When a shorted capacitor of polar (Pca21) Hf0.5Zr0.5O2 (111) between Ir(111) electrodes (6 cation planes thick, ordered alloy, fcc Ir strained to fit the film, abrupt single-domain model, polarization counted from cubic fluorite, with 1/2 N added for each outermost cation at its top interface, polarized away from the top interface, at the interface that the polarization points toward) is calculated with r2SCAN+rVV10 (remark: not checked against measurements), the area-normalised count of contacts from film oxygen to electrode iridium is 6.6 per nm², the shortest distance from a film oxygen atom to an electrode iridium atom is 2.03 Å, the average contact length d_avg from oxygen in the film to iridium in the electrode is 2.08 Å, the area-normalised count of contacts from film zirconium to electrode iridium is 15.5 per nm², the shortest distance from a film zirconium atom to an electrode iridium atom is 2.91 Å and the average contact length d_avg from zirconium in the film to iridium in the electrode is 3.34 Å. We ran r2SCAN+rVV10 on a short-circuited stack of SrO-terminated SrRuO3(001) bottom electrode, tetragonal P4mm PbTiO3 (001) film and Ir(001) top electrode (17 cation planes thick, ending in TiO2, cubic perovskite SrRuO3 and fcc Ir strained to fit the film, abrupt single-domain model, polarized away from the top interface, at the interface that the polarization points away from) (remark: not checked against measurements) and found that its area-normalised count of contacts from film oxygen to electrode iridium is 13.3 per nm², its shortest distance from a film oxygen atom to an electrode iridium atom is 2.04 Å, its average contact length d_avg from oxygen in the film to iridium in the electrode is 2.04 Å, its area-normalised count of contacts from film titanium to electrode iridium is 26.6 per nm², its shortest distance from a film titanium atom to an electrode iridium atom is 2.99 Å and its average contact length d_avg from titanium in the film to iridium in the electrode is 2.99 Å.